Simulation summary

gaseous SbCl2(NiPr2)⁺, doublet, cation of: dichloro(diisopropylamido)antimony
functional: ωB97X-D3(BJ)
remark: the ion is at best metastable
Sb–Cl interatomic distance (central atom to ligand): 2.295 Å
antimony–nitrogen distance: 2.153 Å
Cl-Sb-Cl bond angle: 98 degrees
smallest ∠(Cl–Sb–N): 90 degrees
∠(Cl–Sb–N)_max: 91 degrees